Simulation summary

compound; symmetry; theory; remark; result
FeIr3; C2/m; r²SCAN; -; "N_3d(E_F) of Fe in states/(eV·Fe atom) 0.60; N_5d(E_F) of Ir in states/(eV·Ir atom) 0.60"
Hf₂NaTe₄; P2/m, no. 10; r2SCAN+rVV10; -; electronic density of states at the Fermi level N(E_F) 0.35 per eV per atom
Br₄I₂K₂Th; I4/mmm, no. 139; r2SCAN+rVV10; -; "⟨V_Bader⟩(K) 26.6 Å3; ⟨V_Bader⟩(Th) 21.2 Å3; ⟨V_Bader⟩(I) 53.6 Å3; ⟨V_Bader⟩(Br) 42.8 Å3"
F₅RhSr; C2/c, no. 15; HSE06; -; "calculated direct gap E_g^dir 2.96 eV; calculated band gap with SOC 2.93 eV"
ordered LaPt₂Sn₀.₅Ge₁.₅; P-4m2, no. 115; r²SCAN; -; "ε_2 at 3 eV excluding the intraband (Drude) term 8.4; ε_2 at 5 eV excluding the intraband (Drude) term 9.0"
CsTmZnS3; Cmcm; r2SCAN+rVV10; -; barycentre of the filled part of the S 3p band referenced to the valence band edge E_v -1.77 eV
AlCr₂Na₃Se₆; C2/m, no. 12; r²SCAN; -; "per-atom electron population of the occupied Al(3p) states 1.7; per-atom electron population of the occupied Cr(3d) states 4.7; barycentre of the filled part of the Cr 3d band referenced to the valence band edge E_v -1.95 eV; per-atom electron population of the occupied Se(4p) states 4.8; barycentre of the filled part of the Se 4p band referenced to the valence band edge E_v -2.44 eV"
CaCu₃La; Cmcm, no. 63; r²SCAN; -; electronic density of states at the Fermi level N(E_F) 0.59 per eV per atom
IrMn₃Zr₄; P2/m, no. 10; r²SCAN; -; "D(E_F) with spin-orbit interaction 0.73 per eV per atom; cohesive energy including spin-orbit coupling 5.06 eV atom⁻¹"
La4Pt2Ag5; P2/m; r²SCAN; -; "average La Bader charge 1.50 e; average Pt Bader charge -1.40 e; average Ag Bader charge -0.64 e"
CaCu₄Si₃; P4/mmm, no. 123; r²SCAN; -; "⟨V_Bader⟩(Ca) 12.7 Å3; ⟨V_Bader⟩(Cu) 14.2 Å3; ⟨V_Bader⟩(Si) 17.2 Å3"
C32H26CoF6N4O6; P-1; r2SCAN+rVV10 shifted to the HSE06 gap; -; "static index of refraction (electronic only) 1.72; electronic part of the relative permittivity (ε_el) 2.97; refractive index n (λ = 589 nm) 1.77; zero-frequency electronic birefringence Δn(0) 0.297; 589 nm birefringence 0.342; ν_d 22"
Ag₃Cl₄Cs; Cmmm, no. 65; r2SCAN+rVV10; -; "conduction-band effective mass along a 0.28 mₑ; conduction-band effective mass along b 0.37 mₑ; m_e* along c 0.73 mₑ"
O₆PuRa₂Ti; Fm-3m, no. 225; HSE06; -; calculated energy band gap 3.4 eV
Cu₆PdZn; P-6m2, no. 187; r²SCAN; metallic, and in good metals electrons carry most of the heat; "Pugh's ductility index (B/G) 3.10; P-wave velocity V_P 4.91 km s⁻¹; transverse sound velocity 2.33 km s⁻¹; average sound speed v_avg 2.62 km s⁻¹; Debye temperature 339 K; amorphous limit of the lattice thermal conductivity 1.0 W/m-K"
Ge₂La₅Sn₂; Cmce, no. 64; r²SCAN; -; "magnetic polarization J 0.038 T; spin polarization at E_F -23 %"
La4RhIr2; C2/m; r²SCAN; -; volume per atom 29 Å^3/atom
Co₂F₆Fe; C2/m, no. 12; r2SCAN+U; -; "C44 38.9 GPa; C55 44.8 GPa; C66 28.9 GPa; C15 8.1 GPa; C25 -0.4 GPa; C35 0.9 GPa"
AlIrLa; Pnma, no. 62; r²SCAN; -; "V_zz(La) 5.94 ×10²¹ V/m²; η_Q(La) 0.38; magnitude of C_Q(La) 29.6 MHz; highest ν_NQR(La) 6.25 MHz; V_zz(Al) -0.85 ×10²¹ V/m²; η_Q(Al) 0.37"
LiPbS₃Y; C2/m, no. 12; r²SCAN; -; "conduction-band effective mass along b 0.30 mₑ; electron effective mass along [10−1] 0.52 mₑ; effective mass of electrons at an angle of 24° to the normal of the ab plane 0.69 mₑ"
C₈H₁₀CoN₄O₆S₂; P-1, no. 2; r2SCAN+rVV10; -; "VB effective density of states at 300 K 1.4e+20 per cm³; ΔE to next VB (same spin) 0.16 eV; E_VBM − E_VBM(opposite spin) 0.32 eV"
CaGaRh₂Si; P4/nmm, no. 129; r²SCAN; -; ρλ along the worst axis 23.1 ×10⁻¹⁶ Ω m²
CaGeN₂; I-42d, no. 122; r²SCAN; -; "in-plane electron effective mass m*_ab 0.35 mₑ; m_e* along c 0.29 mₑ"
GaZn₂; Fd-3m, no. 227; r²SCAN; -; "N_3d(E_F) of Zn in states/(eV·Zn atom) 0.009; N_4s(E_F) of Ga in states/(eV·Ga atom) 0.12; N_4p(E_F) of Ga in states/(eV·Ga atom) 0.32"